DFT results

bare Cu(111) versus methylated amorphous SiO2 (a model of SiOCH), with 2.8 Si-CH3 and 1.4 OH per nm², initial uptake of RuO4 after the inhibitor butanethiol (100 Pa; a full layer wherever it stays), precursor at 10 Pa | transition-state theory on optB88-vdW//r²SCAN+rVV10 (no better than guessing on published processes) (remark: r2SCAN+rVV10 missed its lab check on sticking probabilities; first steps on ideal surfaces, not a film's selectivity; one patch of a glass that a learned potential made; the slab may have a lower form; this approach missed its lab check on selectivity; uptake on Cu(111) is rough; uptake on SiOCH may be too low) | log10 of the ratio of the uptake rate on Cu(111) to that on SiOCH at 150 °C: 3.9 | log10 of the ratio of the uptake rate on Cu(111) to that on SiOCH at 250 °C: 3.2